## Cd5Zn3S7Se [P3m1, #156], neutral Se on the S site (site 7 of 7), 48-atom cell, chemical potentials of the pure elements
DFT-PBEsol results
E_form: 0.18 eV

## Ta5Ru6Ni [Immm, #71], neutral Ru monovacancy (next to 1 Ni, 5 Ru and 7 Ta), 24-atom cell, chemical potentials of the pure elements
SevenNet-0 (machine-learned potential) results
E_form: 1.73 eV

## Ni3CuAl4 [Im-3m, #229], neutral Ni monovacancy, 32-atom cell, chemical potentials of the pure elements
DFT-HSE06 results
remark: doubtful: it includes the strain energy of another functional's geometry
E_form: 1.42 eV

## Ba3ZrRu2O9 [P63/mmc, #194], neutral Ba monovacancy (site 1 of 2), 30-atom cell, chemical potentials of the pure elements
DFT-r2SCAN results
E_form: 6.69 eV

## MgYSn2 [I-42m, #121], neutral Y on the Mg site, 32-atom cell, chemical potentials of the pure elements
DFT-PBEsol results
E_form: -0.66 eV

## Cs2TcF6 [P-3m1, #164], neutral F monovacancy, 27-atom cell, chemical potentials of the pure elements
DFT-PBEsol results
E_form: 4.69 eV

## HfPdGe [P63mc, #186], neutral Pd on the Ge site, 36-atom cell, chemical potentials of the pure elements
DFT-r2SCAN results
E_form: 1.26 eV

## YNi6Ge6 [P-31m, #162], neutral Ni monovacancy, 39-atom cell, chemical potentials of the pure elements
DFT-PBEsol results
E_form: 1.08 eV

## Ba2V5O9 [P4/mmm], neutral O vacancy (site 4 of 4), 32-atom cell, from the pure elements
DFT-PBEsol results
remark: doubtful
E_form: 5.76 eV

## PbPdO2 [Imma, #74], neutral Pb monovacancy, 32-atom cell, chemical potentials of the pure elements
SevenNet-0 (machine-learned potential) results
E_form: 2.55 eV

## Ca2Pt4Zn3Sn [P-4m2, #115], neutral Ca monovacancy, 30-atom cell, chemical potentials of the pure elements
DFT-PBEsol results
E_form: 3.82 eV

## Ni8Sn2Sb [Immm], neutral Sn vacancy, 33-atom cell, from the pure elements
DFT (LDA) results
remark: doubtful: it includes the strain energy of another functional's geometry
E_form: 3.90 eV

## Lu3AlO6 [R-3], neutral Lu interstitial, 40-atom cell, from the pure elements
DFT-HSE06 results
remark: doubtful: it includes the strain energy of another functional's geometry
E_form: 5.70 eV

## Sc4BBrCl4 [C2/m, #12], neutral Sc monovacancy (next to 2 B, 2 Br and 2 Cl), 30-atom cell, chemical potentials of the pure elements
DFT-r2SCAN results
E_form: 2.87 eV

## Au2GeSb [R-3m, #166], neutral Sb monovacancy, 28-atom cell, chemical potentials of the pure elements
DFT-HSE06 results
remark: doubtful: it includes the strain energy of another functional's geometry
E_form: 0.61 eV

## Y4Ni2InSn4 [P-1], neutral Sn vacancy (3-fold site), 33-atom cell, from the pure elements
DFT-r2SCAN results
E_form: 3.03 eV